transition-state theory on RPBE//r2SCAN+rVV10 run on a-SiO2 with 4.1 OH/nm², reaction O-H* + Si(OMe)4 → O-Si(OMe)3* + MeOH (first ligand exchange), surface supercell of 1.45 nm² (remark: r2SCAN+rVV10 missed its lab check on barriers; a higher saddle may lie on the way; one patch of a glass that a learned potential made) finished: log10 of the rate constant of crossing the barrier in s⁻¹ (from the adsorbed state, 100 °C) = -5.3, log10 of the rate constant of crossing the barrier in s⁻¹ (from the adsorbed state, 200 °C) = -1.6
transition-state theory on HSE06-D3(BJ)//r2SCAN+rVV10 run on clean Si(001)-(2×1) with one Ge atom in the nearest equivalent top-layer site not bonded to the reaction site, reaction PH3(g) → PH2* + H* (dissociative adsorption) at the two atoms of one dimer (bare Si and bare Si), surface supercell of 2.36 nm² (remark: r2SCAN+rVV10 missed its lab check on barriers; the adsorbed state is at another site) finished: log10 of the rate constant of crossing the barrier in s⁻¹ (from the adsorbed state, 400 °C) = 6.6, log10 of the rate constant of crossing the barrier in s⁻¹ (from the adsorbed state, 600 °C) = 7.9, log10 of the rate constant of crossing the barrier in s⁻¹ (from the adsorbed state, 800 °C) = 8.8, log10 of the rate constant of crossing the barrier in s⁻¹ (from the adsorbed state, 1000 °C) = 9.4
transition-state theory on RPBE//r2SCAN+rVV10 run on Si(110) surface with each topmost Si atom bonded to one H atom, etch step (*Si)(*SiH)SiF2 → the surface without it + SiF2(g) (SiF2 leaving; once the site has reacted with 1 HF), in-plane cell area of 1.25 nm² (remark: r2SCAN+rVV10 missed its lab check on barriers) finished: log10 of the rate constant of crossing the barrier in s⁻¹ (25 °C) = -18.0, log10 of the rate constant of crossing the barrier in s⁻¹ (250 °C) = -4.3, log10 of the rate constant of crossing the barrier in s⁻¹ (600 °C) = 3.0